According to r2SCAN, Mg4P6N12Te (space group I-43m, No. 217) has an atomic volume of 12.9 Å3/atom.